crystal, system, method, remark, result
"Ge(100)-(2×1), with one OH and one H on each dimer, and every OH on the same side of the row", "etch step (*Ge)2(*GeH)Ge(OH) + HF(g) → (*Ge)2(*GeH)GeF + H2O(g) (HF replacing OH), at the Ge that starts bonded to O at 1.80, Ge at 2.44, Ge at 2.45 and Ge at 2.52 Å, whose 1.80 Å bond breaks, 1.28 nm² cell", HSE06-D3(BJ)//r²SCAN+rVV10, not checked against measurements, ΔE_ads prior to reaction (< 0 when bound) -0.74 eV; energy of the separated products relative to the separated reactants -0.22 eV; reaction energy from separated reactants to adsorbed products -0.73 eV; energy required to desorb the volatile reaction product 0.51 eV
aqueous cleavage of the Sn-O bond of Sn(CH3)(OH)2-OSn(OH)2CH3 (a cluster model of a tin-oxo resist) by HF2⁻ with NH4⁺, "3 extra explicit H2O, [preassociated etchant] = 1 M, via initial coordination of the entering group to the metal", ωB97M-V/SMD//B3LYP-D4, "this method missed its lab check; includes the metal's uptake of water; the metal may hold too few waters; forms with a further bridge, which can be much lower, were left out", "relative electronic energy of the third intermediate, uncleaved bond and a newly bound group other than H2O on the metal, referenced to the infinitely separated reactants -145.1 kJ/mol; Eel(TS4, Sn–O cleavage) − Eel(separated reactants) -119.1 kJ/mol; electronic energy change from the isolated reactants to the product complex -140.2 kJ/mol"
V_O near the a-ZrO2/a-Al2O3 interface, 5.2 angstroms inside the Al2O3 (amorphous) from interface 1, HISS, one site in one model; a nearby site is lower; a lower state of another sort isn't counted; a lower structure may be missing; the same calculation in HSE06 missed its lab check, defect level (+2/0) above EV of a-ZrO2 3.20 eV
"amorphous multicomponent oxide with In, Ga and Zn cations in a mole ratio of 10:1:1", "O atom (bonded to 2 In and 1 Ga; 3.45 Å from the defect) at an O vacancy (charge 0; the missing O was bonded to 4 In; nearest metals In at 1.5 Å, In at 1.9 Å, In at 2.4 Å, In at 2.6 Å and In at 3.7 Å)", HSE06 on r²SCAN geometries, "such values missed their lab check; a learned potential made the glass; includes a lasting rearrangement of the glass; the sign means little, as η is near 1", ¹⁷O QCC (C_Q) 4.16 MHz